Simulation summary

r2SCAN gives the (1 1 1) tetragonal AlPt₅Hf surface (P4/mmm, #123) a work function φ of 4.90 eV.
HSE06 predicts that tetragonal Al₂In₃LiAs₄Te₂ (P4̄m2, #115) has a calculated direct band gap of 1.47 eV and a calculated Eg (with SOC) of 1.32 eV.
r2SCAN+rVV10 predicts that monoclinic Bi₃In₃Hf₁₂Cs (C2/m, #12) has a ΔHf of -0.25 eV per atom.
r2SCAN predicts that triclinic Mo₆CsS₁₂ (P1̄, #2) has a K0 of 27 GPa.
r2SCAN gives the (0001) rhombohedral AlPt₂Ir₂Zr₂KAs₂ surface (R3̄m, #166) a surface energy per unit area of 0.48 J m⁻².
r2SCAN gives hexagonal GaTa₂N (P6₃/mmc, #194) a ΔHf of -0.71 eV per atom.
r2SCAN+rVV10 gives the (1 0 1) chalcopyrite GaCuTe₂ surface a surface energy per unit area of 0.57 J m⁻².
a fit to the RPA's screening (on r2SCAN's bands) gives tetragonal Ag₂BaSiS₄ (I4̄2m, #121) a range-separation parameter μ of 1.29 Å⁻¹.
optB86b-vdW gives AuSb16F47 (P1) a mean atomic volume of 16.4 Å³ per atom.
rev-vdW-DF2 gives rhombohedral RbFrS (R3̄m, #166) a ΔHf of -1.04 eV per atom.
r2SCAN predicts that hexagonal NiZr₂P₂ (P6₃/mmc, #194) has a shear modulus of 93 GPa and a Young's modulus E of 236 GPa.
r2SCAN gives tetragonal NiY₃Sb₃ (I4̄m2, #119) a shear modulus of 43 GPa and a Young's modulus E of 108 GPa.
r2SCAN gives rhombohedral Al₇Ta₄U₂ (R3̄m, #166) a ΔHf of -0.29 eV per atom.
r2SCAN gives YRu2Zn20 (Fd-3m) a K0 of 106 GPa.
OFR2 gives cubic ZnFe₃ (Fm3̄m, #225) a calculated density of 8.27 g/cm3 and an electronic DOS g(EF) of 0.92 per eV per atom.
r2SCAN+rVV10 predicts that tetragonal SnAu₂ZnS₄ (I4̄, #82) has a magnetization M of 0.00 μ_B/atom.